First-principles data

Calculations on the Bi2S3 (0001) surface in #167 (film thickness 6.2 Å) with r2SCAN+D4 yield a specific surface energy of 0.41 J/m2.
Calculations on a V_As⁰ center (site 2 of 2) in In2Al2NAs3 in #38 (supercell of 32 atoms) with PBEsol yield a density of electronic states g(E) within roughly 0.4 eV on either side of the Fermi level of 0.117 states/eV per atom.
With PBEsol, we obtain for the MoRu7 (11-20) surface in #187 (film thickness 6.8 Å) a workfunction of 4.49 eV.
With r2SCAN, we obtain for Sr2Pd4As3 in I-4m2 an enthalpy of formation of -0.90 eV per atom.
With SG4, we obtain for a B_Hg center in zinc blende HgSe in #216 (with 25% boron) a computed HOMO-LUMO energy gap ΔE_HL of 0.000 eV.
Calculations on an As_Zn center in ZnAl2O4 spinel in #227 (1 out of 4) with r2SCAN yield a ΔE_sub of 5.39 eV.
Calculations on a V_Mo⁰ center in MoPd2 in #139 (supercell of 27 atoms) with HSEsol yield a density of electronic states g(E) within roughly 0.4 eV on either side of the Fermi level of 0.585 states/eV per atom.
With AM05, we obtain for Ga substituting for Si in W2Si in I4/mcm (1 in 8) (remark: doubtful: it includes the strain energy of another functional's geometry) a ΔE_sub of 1.40 eV.